Calculated properties

1. ordered Ba0.25Ca0.75O (space group No. 221): PBEsol (remark: doubtful: two programs disagree under PBEsol) mixing energy relative to BaO and CaO in the Fm-3m structure 185.0 meV/atom